DFT-HSE06 gives Na6OTe2 [P-3m1] a calculated bandgap of 2.26 eV.
DFT-PBEsol predicts that CsMg₄P₂As [No. 123] has a calculated bandgap of 1.11 eV.
DFT-HSE06 predicts that BeSnPAs [No. 9] has a calculated bandgap of 1.39 eV.
DFT-HSE06 gives Rb₂BiSbO₄ [No. 5] (under uniaxial strain of -3% in the [100] direction) a calculated bandgap of 3.05 eV.
DFT-HSE06 predicts that HgZn₃SSe₃ [No. 8] has a calculated bandgap of 1.55 eV.
MN15-L gives Pt2CdZn [P4/mmm] a calculated bandgap of 0.00 eV.
HSEsol gives VNbMo₄ [No. 164] a calculated bandgap of 0.00 eV.
DFT-HSE06 gives Li₅CuO₄ [No. 12] a calculated bandgap of 2.67 eV.
AM05 predicts that calcium fluoroberyllate [No. 88] (applied [110]–[001] shear of +3.6%) has a calculated bandgap of 8.19 eV.
DFT-HSE06 gives YRhZn [No. 63] a calculated bandgap of 0.00 eV.
optB86b-vdW gives Y₂AuZn [No. 123] a calculated bandgap of 0.00 eV.
vdW-DF2 gives Hf2ZrS6 [Cm] a calculated bandgap of 1.01 eV.
DFT-HSE06 predicts that YInGa₂N₄ [No. 156] has a calculated bandgap of 1.82 eV.
HSE06+D3(BJ) predicts that Zr₂SnS₅Se [No. 156] (at 3 GPa) has a calculated bandgap of 0.92 eV.
PBEsol+D3(BJ) predicts that AlBP₂ [No. 26] has a calculated bandgap of 0.36 eV.
SOGGA11-X gives Ba2InO3Br [P4/nmm] (-2% biaxial strain in the (001) plane) a calculated bandgap of 5.39 eV.
DFT-HSE06 gives Ga₅AlN₄As₂ [No. 156] a calculated bandgap of 0.00 eV.
DFT-HSE06 gives MgCdZn₃O₅ [No. 44] a calculated bandgap of 2.24 eV.
DFT-HSE06 predicts that Zr₂N₂Te [No. 194] (at 10 GPa) has a calculated bandgap of 0.00 eV.
rVV10 predicts that H₂As₂ZrO₆ [No. 164] (remark: doubtful: two programs disagree under rVV10) has a calculated bandgap of 3.75 eV.
PBEsol+DMFT gives Ta₃Nb₂Zn [No. 123] a calculated bandgap of 0.00 eV.
In experiments on As2Se3 (P21/c), the band gap is 2.1 eV (crystalline). rVV10 gives monoclinic arsenic triselenide [No. 14] a calculated bandgap of 1.02 eV.
DFT (LDA) predicts that RbLiMgSe2 [I-4m2] has a calculated bandgap of 2.14 eV.
rVV10 predicts that Mo₄Se₃ [No. 166] (in the unit cell of Bi₄Se₃) has a calculated bandgap of 0.00 eV.